{"formula": "Li6TlSn", "sg": "#166", "xc": "r²SCAN+rVV10", "heat of formation [eV per atom]": -0.34}
{"formula": "ScZrMnCo3", "sg": "#160", "case": "(20-25) surface", "xc": "r2SCAN meta-GGA", "surface formation energy [J/m^2]": 2.17}
{"formula": "Pt3Bi4Te2", "sg": "#157", "xc": "DFT (PBEsol)", "density ρ [g/cc]": 11.92, "decomposition energy (negative if stable) [meV atom⁻¹]": 23, "density of states at the Fermi level [per eV per atom]": 0.42}
{"formula": "PtSnTe", "sg": "Pca21", "xc": "r²SCAN+rVV10", "magnetization M [μ_B/atom]": 0.00}
{"formula": "HfTi5C3", "sg": "#12", "case": "(10-1) surface", "xc": "r2SCAN meta-GGA", "surface formation energy [J/m^2]": 2.57}
{"formula": "Cd2Sb2O7", "sg": "Imma", "case": "(010) surface", "xc": "r2SCAN meta-GGA", "surface formation energy [J/m^2]": 1.53}
{"formula": "MgZnSe2", "sg": "Pmn21", "case": "(010) surface", "xc": "r²SCAN+rVV10", "surface formation energy [J/m^2]": 0.54}
{"formula": "SrPbLa8Si6O26", "sg": "#143", "xc": "r2SCAN meta-GGA", "shear modulus [GPa]": 55, "E-modulus [GPa]": 144}